β-Si₃N₄(0001) (Cl: 6.0 nm⁻², NH: 6.0 nm⁻²), etch step (*N)2(*NH)SiCl + HF(g) → (*N)(*NH)SiClF + *NH (HF breaking the Si-N back bond (to *N)), periodic slab with a lateral area of 1.50 nm² / RPBE//r2SCAN+rVV10 (remark: not checked against measurements) / E_ads = E(surface + reactant) − E(surface) − E(reactant): -0.02 eV / reaction energy from separated reactants to product: 0.39 eV / reaction energy ΔE at the best site identified (product minus isolated reactants): 0.28 eV
NH₂/H-terminated GaN(101̄0) (one NH₂ per surface Ga, one H per surface N), reaction NH2* + HCOOH → O2CH* + NH3 (surface group's replacement), periodic cell with a 0.99 nm² cross section / RPBE//r2SCAN+rVV10 (remark: not checked against measurements) / E(pre-reaction complex) − E(surface) − E(gas-phase reactant): 0.10 eV / final-state energy with the by-product desorbed, referenced to the isolated reactants: -0.34 eV / ΔE from infinitely separated reactants to infinitely separated products for the best of the sites tested: -0.48 eV / reaction energy from isolated reactants to adsorbed products (before desorption): -0.24 eV / desorption energy of the gas-phase product: -0.10 eV
OH-terminated α-Al₂O₃(0001) with a bridging-OH coverage of 15.3 per nm², reaction O-H* + Ni(acac)2 → O-Ni(acac)* + Hacac (first ligand exchange), 1.37 nm² slab cell / r2SCAN+rVV10 (remark: not checked against measurements; a structure isn't fully relaxed) / adsorption energy before reaction, E(adsorbed) − E(separated): -1.64 eV
α-cristobalite SiO₂(101) surface with 4.9 single silanol groups/nm², reaction Zn-O-H* + Zr(NMe2)4 → Zn-O-Zr(NMe2)3* + HNMe2 (next cycle's ligand exchange; following O-H* + ZnMe2 → O-ZnMe* + CH4 and then O-ZnMe* + H2O → O-Zn(OH)* + CH4; the grafted Zn is bonded to one O and one OH of the surface), periodic cell with a 1.63 nm² cross section / rev-vdW-DF2//r2SCAN+rVV10 (remark: not checked against measurements) / E(pre-reaction complex) − E(surface) − E(gas-phase reactant): -1.69 eV / final-state energy with the by-product desorbed, referenced to the isolated reactants: -1.44 eV / reaction energy from isolated reactants to adsorbed products (before desorption): -2.65 eV / desorption energy of the gas-phase product: 1.21 eV
H-terminated Ge(100)-(2×1) (one H per dimer atom), etch step (*Ge)2(*GeH)GeCl + HCl(g) → (*Ge)(*GeH)GeCl2 + *GeH (HCl breaking the Ge-Ge back bond), periodic slab with a lateral area of 1.28 nm² / HSE06-D3(BJ)//r2SCAN+rVV10 (remark: not checked against measurements) / E_ads = E(surface + reactant) − E(surface) − E(reactant): -0.33 eV / reaction energy from separated reactants to product: 0.20 eV
H-terminated Si(100)-(2×1) with one H per dimer atom, reaction Si-H* + Pt(acac)2 → Si-Pt(acac)* + Hacac (ligand exchange on a hydrogen-ended surface), periodic cell with a 1.18 nm² cross section / HSE06-D3(BJ)//r2SCAN+rVV10 (remark: not checked against measurements) / E(pre-reaction complex) − E(surface) − E(gas-phase reactant): -0.96 eV / final-state energy with the by-product desorbed, referenced to the isolated reactants: -0.96 eV / reaction energy from isolated reactants to adsorbed products (before desorption): -1.07 eV / desorption energy of the gas-phase product: 0.12 eV
bare anatase TiO2(101), etch step NF3(g) → F (on 1 Ti) + F (on 2 Ti) + NF (on 1 O), which frees NOF, with the surface's Ti-O and Ti-O parted (NF3 breaking its N-F bond), 1.16 nm² cell / HSE06-D3(BJ)//r2SCAN+rVV10 (remark: not checked against measurements) / E_ads of the reactant prior to reaction (more negative = stronger binding): -0.35 eV / reaction energy from the separated reactants to the product: -3.64 eV
a-HfO₂ with 6.7 F/nm², ligand transfer F* + B(CH3)3 → CH3* + BF(CH3)2, which hands CH3 to a top Hf atom (originally bonded to 5 F and 1 O), lateral cell area of 1.19 nm² / r2SCAN+rVV10 (remark: not checked against measurements; one patch of a glass that a learned potential made; the surface is metastable, as it has a lower form) / E_ads of the reactant prior to reaction (more negative = stronger binding): -0.70 eV / energy change of reaction, separated reactants to products after desorption: 0.70 eV / reaction energy from the separated reactants to the adsorbed products, before desorption: 0.19 eV / product desorption energy: 0.51 eV
clean InP(110), reaction SiH4(g) → SiH3* + H* (dissociative adsorption; SiH3 goes to the P atom and H to the In atom) at two top atoms that face each other across a trough (bare In and bare P), 1.47 nm² cell / rev-vdW-DF2//r2SCAN+rVV10 (remark: not checked against measurements) / E(pre-reaction complex) − E(surface) − E(gas-phase reactant): -0.32 eV / reaction energy relative to the separated reactants: -0.27 eV
4H-SiC(0001̄) with a monolayer of H (one on each outermost C atom), etch step H2O2(g) → H2O (near the surface, with no covalent bond to it) + O (on the site's neighbour Si and a further C), with the surface's Si-C parted (the first reaction of H2O2 near the C-Si back bond of (*Si)3CH), periodic slab with a lateral area of 0.98 nm² / HSE06-D3(BJ)//r2SCAN+rVV10 with a ωB97M-V cluster correction (remark: not checked against measurements; on the hexagonally stacked one of this polytype's two terraces) / E_ads = E(surface + reactant) − E(surface) − E(reactant): -0.24 eV / reaction energy from separated reactants to product: -2.28 eV
ScF₃(100), fivefold site, ligand transfer F* + HCOOH → HCOO* + HF, which hands HCOO to a top Sc atom (originally bonded to 5 F), lateral cell area of 1.62 nm² / ωB97M-V//r2SCAN+rVV10 (remark: not checked against measurements) / E_ads of the reactant prior to reaction (more negative = stronger binding): -1.82 eV / reaction energy from the separated reactants to the adsorbed products, before desorption: -1.48 eV / ΔEr between separated reactants and separated products, surface in its lowest-lying structure found: -0.82 eV
hydroxylated monoclinic ZrO2(-111), with 4.5 bridging OH per nm², reaction O-H* + TaCl5 → O-TaCl4* + HCl (first ligand exchange), 1.33 nm² cell / rev-vdW-DF2//r2SCAN+rVV10 (remark: not checked against measurements; a more strongly bound state lies off this path) / adsorption energy before reaction, E(adsorbed) − E(separated): -2.34 eV
GaP(110) (clean surface), reaction GeH4(g) → GeH3* + H* (dissociative adsorption; GeH3 goes to the Ga atom and H to the P atom) at two bonded surface atoms (bare Ga and bare P), periodic cell with a 1.25 nm² cross section / rev-vdW-DF2//r2SCAN+rVV10 (remark: not checked against measurements) / E(pre-reaction complex) − E(surface) − E(gas-phase reactant): -0.35 eV / reaction energy relative to the separated reactants: -0.13 eV / ΔE_rxn relative to the separated reactants, best site found: -0.83 eV
hydroxylated bixbyite In₂O₃(111) with 3.4 bridging OH/nm², reaction O-H* + MgCp2 → O-Mg(C5H5)* + CpH (first ligand exchange), 1.78 nm² slab cell / HSE06-D3(BJ)//r2SCAN+rVV10 (remark: not checked against measurements) / adsorption energy before reaction, E(adsorbed) − E(separated): -1.85 eV / energy change on going from the separated reactants to the separated products: -1.14 eV / reaction energy from separated reactants to adsorbed products, before desorption: -1.85 eV / desorption energy of the gaseous product: 0.71 eV
Au (111) surface, no adsorbates, etch step HCl(g) → Cl (on 3 Au) + H (on 1 Au) (HCl breaking its H-Cl bond), lateral cell area of 1.16 nm² / RPBE//r2SCAN+rVV10 (remark: not checked against measurements) / E_ads of the reactant prior to reaction (more negative = stronger binding): 0.12 eV / reaction energy from the separated reactants to the product: 0.82 eV
clean (112̄0) face of InN, reaction NH3(g) → NH2* + H* (dissociative adsorption; NH2 goes to the In atom and H to the N atom) at two bonded surface atoms (bare In and bare N), 1.40 nm² slab cell / RPBE//r2SCAN+rVV10 (remark: not checked against measurements) / adsorption energy before reaction, E(adsorbed) − E(separated): -0.91 eV / reaction energy relative to the separated reactants: -0.79 eV